| Compound | Method | Remark | Result |
|---|---|---|---|
| Fm-3m LiF(100) on P4/nmm AgLaOS(001), fit 2 | r2SCAN+rVV10 | - | work of separation 0.439 J/m²; shortest nearest-neighbor distance across the interface 2.48 Å; interface dipole -0.817 eV |
| β-In0.25Ga1.75O3/β-Al1.25In0.5Ga0.25O3 on β-In0.25Ga1.75O3(010) | a dielectric-dependent hybrid + SOC | this method failed a lab check: barrier for holes | valence band offset of β-In₀.₂₅Ga₁.₇₅O₃ with respect to β-Al₁.₂₅In₀.₅Ga₀.₂₅O₃ 0.0983 eV |
| film of monoclinic XeF₄ (102̄) on orthorhombic LaScO₃ (001), fit 2 | r2SCAN+rVV10 with HSE06 band edges | - | valence band offset of XeF₄ with respect to LaScO₃ -0.687 eV; conduction band offset of XeF₄ with respect to LaScO₃ -1.88 eV |
| P212121 BaGeO3(001) on I4/mmm Ba2ZrO4(110), fit 2 | r2SCAN+rVV10 | - | work of separation 0.875 J/m²; shortest nearest-neighbor distance across the interface 1.88 Å; interface dipole -1.24 eV |
| P-3m1 Sc2C(0001) on P63mc CdSe(0001)A | r2SCAN+rVV10 with HSE06 band edges | this method failed a lab check: a barrier's change between two metals on one substrate | Φ_Bn -0.247 eV; Φ_Bp 1.70 eV |
| film of cubic MgAu (100) on orthorhombic NiSi (001), fit 3 | r2SCAN+rVV10 | - | work of separation 2.66 J/m²; shortest nearest-neighbor distance across the interface 2.33 Å; contact potential difference Φ(MgAu) − Φ(NiSi) 0.240 eV |
| film of tetragonal In (101) on hexagonal Tm (101̄0) | r2SCAN+rVV10 | - | work of separation 2.30 J/m²; shortest nearest-neighbor distance across the interface 3.07 Å; contact potential difference Φ(In) − Φ(Tm) 0.387 eV |
| P42/nmc HfO2(001) on Pm-3m BaSnO3(100) | r2SCAN+rVV10 with HSE06 band edges | - | valence band offset of HfO₂ with respect to BaSnO₃ -0.954 eV; conduction band offset of HfO₂ with respect to BaSnO₃ 2.77 eV |